DFT results

interstitial H at the coincidence interface of Si-terminated NiSi2(111) with Ti-terminated TiN(111) (most favourable interstitial site, a single solute atom per 0.88 nm², 7:12 in-plane cell ratio, misoriented by 10.9°, TiN strained -2.8%/-2.8%) was studied in r2SCAN meta-GGA (remark: not checked against measurements; an idealized interface, with no sites tried inside the TiN), where its segregation energy relative to an interstitial site in bulk NiSi2 (negative = favourable) equals -2.06 eV.
an C interstitial at the Σ11 (113)/[1-10] symmetric tilt GB in NiSi2 (fluorite structure) (one impurity atom per 0.72 nm²) was studied in RPBE (remark: not checked against measurements), where its E_seg at the most stable site, relative to a bulk NiSi2 interstitial site (negative = bound) equals -1.88 eV.